crystal  symmetry  case  functional  E_surf [J/m^2]
ordered TiGe₀.₂₅Si₀.₇₅(011) slab  P2₁/m, No. 11  -  r2SCAN  1.9
CuPt₂Sn₄(101̄4) slab  R3̄m, No. 166  -  r²SCAN+rVV10  1.1
Sc₃Sn(101̄3) slab  P6₃/mmc, No. 194  -  r2SCAN  1.3
Si₂Zr₃(111) slab  P4/mbm, No. 127  -  r²SCAN+rVV10  2.3
La₄O₄Sb₃(105) slab  I4/mmm, No. 139  -  r²SCAN+rVV10  0.8
Ga₂O₆Sr₃(213̄1) slab  R3̄m, No. 166  -  r2SCAN  1.0
cubic perovskite O₃SrTa(100) slab  -  -  r²SCAN+rVV10  1.4
Ge₅Ti₆(101) slab  Ibam, No. 72  -  r²SCAN+rVV10  1.9
CoFeMn₂P₂(010) slab  Pmc2₁, No. 26  -  r2SCAN  1.9
NiSc₂Si(001) slab  Amm2, No. 38  treated as non-magnetic  r²SCAN+rVV10  1.3
Y16Al15RuO48  P-1  (1-11) surface  r2SCAN  1.6
Ti2MnFe3  P63/mmc  (20-23) surface  r2SCAN  2.5